Calculated properties

Compound & Symmetry & Theory & Remark & Result \\
\hline
AlIn3AsSb3 & #160 & PET-OMat-S+D3(BJ) (machine-learned potential) & - & elastic tensor component C44 18.23 GPa; νH 0.301; empirical Vickers hardness estimate 3.292 GPa; longitudinal sound speed in the polycrystalline material 3.801 km/s; vt (polycrystal) 2.027 km/s; θD^el 212.9 K \\
HgZnSeTe & #160 & DFT-PBE & doubtful & elastic tensor component C44 15.56 GPa; νH 0.321; longitudinal sound speed in the polycrystalline material 3.175 km/s; vt (polycrystal) 1.632 km/s; θD^el 175.2 K \\